{"compound": "Co3Pd", "space_group": "P4/mmm", "system": "neutral interstitial boron atom (B_i), supercell of 32 atoms, under palladium-rich conditions", "method": "r2SCAN+rVV10", "ΔEf [eV]": 0.65}